First-principles data

Within r2SCAN meta-GGA, Si-site Pt (PtSi) in beta-Si3N4 [P63/m] (lowest formation energy configuration for each q) (remark: the supercell may bias an open shell's anisotropy; not checked against measurements) is found to have a dΔE_f/dε for (001) in-plane biaxial strain (positive in tension), q = +1, εF = 0 at the VBM of -168 meV/%, a minimum ∂E_form/∂ε over orientations, uniaxial tension along [100] with lateral relaxation, charge state +1, Fermi level at Ev of -169 meV/% and a max. dE_f/dε over orientations (uniaxial stress ∥ [100], tensile ε > 0, q = +1, EF = E_VBM) of 25 meV/%.

Ga-site Ag (AgGa) in β-Ga2O3 (lowest formation energy configuration for each q) was studied in DD-r²SCAN (remark: the supercell may bias an open shell's anisotropy; not checked against measurements), where its biaxial strain coefficient of the formation energy, (001) plane, tensile strain positive, charge state q = 0 equals -123 meV/% and its strain derivative of the defect formation energy under uniaxial tension along [100], charge state 0 equals -24 meV/%.

Within DD-r²SCAN, an oxygen–aluminum divacancy (VO–VAl) in alpha-Al2O3 (lowest formation energy configuration for each q) (remark: the supercell may bias an open shell's anisotropy; not checked against measurements) is found to have a dΔE_f/dε for (001) in-plane biaxial strain (positive in tension), q = +1, εF = 0 at the VBM of -32 meV/%, a minimum ∂E_form/∂ε over orientations, uniaxial tension along [100] with lateral relaxation, charge state +1, Fermi level at Ev of -42 meV/% and a max. dE_f/dε over orientations (uniaxial stress ∥ [100], tensile ε > 0, q = +1, EF = E_VBM) of 17 meV/%.

Within HSE06 hybrid DFT, Sn on Ti's site in anatase TiO2 [I41/amd] (in its lowest form at each charge) (remark: the supercell may bias an open shell's anisotropy; not checked against measurements) is found to have a dΔE_f/dε for (001) in-plane biaxial strain (positive in tension), q = +1, εF = 0 at the VBM of -76 meV/%, a minimum ∂E_form/∂ε over orientations, uniaxial tension along [100] with lateral relaxation, charge state +1, Fermi level at Ev of -66 meV/% and a max. dE_f/dε over orientations (uniaxial stress ∥ [100], tensile ε > 0, q = +1, EF = E_VBM) of 5 meV/%.

Within DD-r²SCAN, Tc on Ga's site in InGaZnO4 [P2/m] (with its cations ordered, in its lowest form at each charge) (remark: the supercell may bias an open shell's anisotropy; not checked against measurements) is found to have a dΔE_f/dε for (001) in-plane biaxial strain (positive in tension), q = +1, εF = 0 at the VBM of 8 meV/% and a formation energy strain slope, uniaxial tension ∥ [100], q = +1, EF − E_VBM = 0 of 39 meV/%.

An O–Si defect pair (O_i–Si_La) in A-type La2O3 (lowest formation energy configuration for each q) was studied in HSE06 hybrid DFT (remark: the supercell may bias an open shell's anisotropy; not checked against measurements), where its dΔE_f/dε for (001) in-plane biaxial strain (positive in tension), q = +2, εF = 0 at the VBM equals 193 meV/%, its minimum ∂E_form/∂ε over orientations, uniaxial tension along [100] with lateral relaxation, charge state +2, Fermi level at Ev equals -29 meV/% and its max. dE_f/dε over orientations (uniaxial stress ∥ [100], tensile ε > 0, q = +2, EF = E_VBM) equals 64 meV/%.

Within HSE06 hybrid DFT, Cu on In's site in bixbyite In2O3 [Ia-3] (in its lowest form at each charge) (remark: the spin is unsure; the supercell may bias an open shell's anisotropy; not checked against measurements) is found to have a (dE_f/dε_∥)_min over orientations, (001) biaxial strain, tension positive, q = +1, EF = E_VBM of 42 meV/%, a maximum dE_f/dε over defect orientations for biaxial tensile strain in the (001) plane, q = +1, EF at the VBM of 109 meV/%, a minimum ∂E_form/∂ε over orientations, uniaxial tension along [110] with lateral relaxation, charge state +1, Fermi level at Ev of 9 meV/% and a max. dE_f/dε over orientations (uniaxial stress ∥ [110], tensile ε > 0, q = +1, EF = E_VBM) of 37 meV/%.

Si-site Ga (GaSi) in alpha-quartz SiO2 [P3221] (lowest formation energy configuration for each q) was studied in HSEsol (remark: the supercell may bias an open shell's anisotropy; not checked against measurements), where its dΔE_f/dε for (001) in-plane biaxial strain (positive in tension), q = +1, εF = 0 at the VBM equals -38 meV/%, its minimum ∂E_form/∂ε over orientations, uniaxial tension along [100] with lateral relaxation, charge state +1, Fermi level at Ev equals -25 meV/% and its max. dE_f/dε over orientations (uniaxial stress ∥ [100], tensile ε > 0, q = +1, EF = E_VBM) equals -4 meV/%.